## Si(100)-(2×1):F with F–Si–Si–F dimers, surface Si atom (bonded to F and 3 Si, and to N of the adsorbate; 1.1 Å below the adsorbate-free surface's top heavy atom) beside intact adsorbed Ta(NMe2)5, adsorbate coverage of 0.85 per nm²
PBEsol ΔSCF on r2SCAN+rVV10 geometries results
remark: its lab check passed, but had no case like this; at best metastable, as a reacted form is lower
Si 2p3/2 BE (vs. E_vac of the adsorbate-free surface, one-point calibration to experiment): 106.78 eV
ΔBE(Si 2p3/2) vs. the substrate peak: 1.14 eV